DFT results

Q: What does r2SCAN give for beta-Bi₂Ti₄O₁₁(403̄) (outermost layer O, subsurface O and O)?
A: The occupied surface-state energy referenced to the valence band top is 0.35 eV and the mean in-plane tensile surface stress is 2.0 N/m.

Q: What does r2SCAN give for the (110) surface of Gd2Ti2O7 [C2/m] (ending in O over O and Gd)?
A: The occupied surface-state energy referenced to the valence band top is 0.33 eV and the mean in-plane tensile surface stress is 1.4 N/m.

Task: estimate the r2SCAN result for CaP(101̄0) [P6̄2m] (outermost layer Ca, subsurface 2 P, Ca and Ca₂P₂).
Answer: occupied surface-state energy referenced to the valence band top 0.32 eV and mean in-plane tensile surface stress -0.7 N/m

Task: estimate the r2SCAN result for Ba₂ZnGe₂O₇(101) [P4̄2₁m] (outermost layer O (out of GeO), subsurface Ba, 2 O, Ge (out of GeO) and ZnO).
Answer: occupied surface-state energy referenced to the valence band top 0.21 eV and mean in-plane tensile surface stress 0.1 N/m